DFT results

Co$_3$CuAl$_4$ (P4/mmm), (110) surface plane, 8.0 Å thick film; MACE-MPA-0 (machine-learned potential); surface energy σ 1.8 J m⁻²